Calculated properties

non-crystalline TiO2, reaction Ti-O + H2O → Ti-OH + H-O of one molecule with one Ti-O bond, for cleavage of one 1.92 Å bond selected for a low transition-state energy, where the attacked Ti has 5 O neighbors and the departing O has 3 Ti neighbors, with angles of 105° and 114° to the bond at that O
functional: rev-vdW-DF2 on r²SCAN+rVV10 geometries
remark: not checked against measurements; a learned potential made the glass; other bonds change too; the search is unsure in glasses with a metal
energy of the molecule beside the bond before it reacts (relative to the free gas and the empty glass): -0.86 eV

amorphous SiOCN with 11 at.% H (Si40O40N18C10H14 model), reaction Si-N + HCl → Si-Cl + H-N of one molecule with one Si-N bond, single bond of length 1.72 Å chosen for a low saddle-point energy, nearest neighbours 1 O and 3 N for the attacked Si, 1 H and 2 Si for the leaving N, angles to the bond at the latter 116° and 116°
functional: r²SCAN+rVV10
remark: not checked against measurements; the glass is a bond-switching model
energy of the molecule beside the bond before it reacts (relative to the free gas and the empty glass): -0.56 eV

organosilicate glass (SiCOH) with one methyl group to three Si (modelled as Si30C10O55H30), reaction Si-O + H2O → Si-OH + H-O of one molecule with one Si-O bond, at one 1.64 Å bond picked for a low transition state, with the attacked Si bonded to 3 O and 1 C, and the leaving O to 2 Si at an angle of 124° to the bond
functional: r²SCAN+rVV10
remark: not checked against measurements; the glass is a bond-switching model
energy of the molecule beside the bond before it reacts (relative to the free gas and the empty glass): -0.49 eV

hydrogenated amorphous silicon, with 10% H (modelled as H12Si108), reaction Si-H + H2O → Si-OH + H2 of one molecule with one Si-H bond, at one 1.5 Å bond picked for a low transition state, with the attacked Si bonded to H at 1.50, Si at 2.30, Si at 2.32 and Si at 2.32 Å, and the leaving H to 1 Si
functional: PBE0-D3(BJ) on r²SCAN+rVV10 geometries
remark: not checked against measurements; a learned potential made the glass; some cells of the glass have a lower form
energy of the molecule beside the bond before it reacts (relative to the free gas and the empty glass): -0.44 eV